{"compound": "InCo2Nb2Sb", "space_group": "I-42d", "method": "r²SCAN + SOC", "remark": "The undoped crystal's own electrons and holes change the coefficient by 10 μV/K or more up to 10¹⁹ per cm³ at 900 K, and the second set's often at heavier doping and lower temperature too. Those values hang on the gap, and on giving electrons and holes the same relaxation time. HSE06 gives these bands a gap of 0.89 eV", "σ/τ at zero doping and T = 600 K [×10¹⁸ per Ω m s]": 0.0042, "σ/τ at zero doping and T = 900 K [×10¹⁸ per Ω m s]": 0.097}
{"compound": "BiAs2S4", "space_group": "P1", "system": "holes", "method": "r²SCAN + SOC", "remark": "The undoped crystal's own electrons and holes change the coefficient by 10 μV/K or more up to 10¹⁸ per cm³ at 900 K, and the second set's often at heavier doping and lower temperature too. Those values hang on the gap, and on giving electrons and holes the same relaxation time. r2SCAN usually makes a gap too narrow. HSE06 gives these bands a gap of 1.36 eV", "thermoelectric power (TEP) at 600 K with doping of 1e+18 per cubic centimetre [uV/K]": 677, "thermoelectric power (TEP) at 600 K with doping of 1e+19 per cubic centimetre [uV/K]": 479, "thermoelectric power (TEP) at 600 K with doping of 1e+20 per cubic centimetre [uV/K]": 285, "thermoelectric power (TEP) at 600 K with doping of 1e+21 per cubic centimetre [uV/K]": 107}
{"compound": "Al3Nb3C", "space_group": "Fd-3m", "method": "r2SCAN", "ωp [eV]": 2.7, "rms Fermi velocity [×10⁶ m/s]": 0.31, "ħω_ln [meV]": 22, "ħω̄_2 [meV]": 27, "λ⟨(ħω)²⟩ [meV²]": 390, "phonon energy at 50% of the integrated e-ph coupling strength λ [meV]": 20}
{"compound": "Pd4ZrHf2Sb4", "space_group": "I-42m", "system": "600 K", "method": "r2SCAN", "cubic anharmonic force as a percentage of the harmonic force at classical thermal displacements": 22, "100 × τ_4ph⁻¹/τ_total⁻¹ for heat-carrying modes": 6, "coherence contribution to lattice thermal conductivity in percent": 4}
{"compound": "GaGeMoO6", "space_group": "P42nm", "method": "r²SCAN+U", "lattice vibrational free energy at 50 K [meV atom⁻¹]": 77, "lattice vibrational free energy at 100 K [meV atom⁻¹]": 76, "lattice vibrational free energy at 200 K [meV atom⁻¹]": 70, "lattice vibrational free energy at 298 K [meV atom⁻¹]": 58, "lattice vibrational free energy at 600 K [meV atom⁻¹]": -14, "lattice vibrational free energy at 1000 K [meV atom⁻¹]": -164}
{"compound": "Zn2MgTe3", "space_group": "Cc", "method": "r²SCAN+rVV10 and r²SCAN", "C44 [GPa]": 17.8, "C55 [GPa]": 17.1, "C66 [GPa]": 21.9, "C15 [GPa]": 7.1, "C25 [GPa]": -6.7, "C35 [GPa]": -0.2}
{"compound": "MgCr2F12", "space_group": "P-1", "method": "r²SCAN+U+rVV10", "calculated Eg^dir [eV]": 0.88}
{"compound": "Pd2KO3", "space_group": "R-3m", "method": "r2SCAN", "remark": "without LO-TO splitting", "top zone-centre optical mode [1/cm]": 551}